We ran LDA+U on NiRhF6 (P312) and found that its magnetic moment per atom is 0.4 μB/atom.

We ran LDA on Cd1 Se1 Si1 (P3m1) (external pressure of 1 GPa) and found that its calculated energy band gap is 0.0 eV.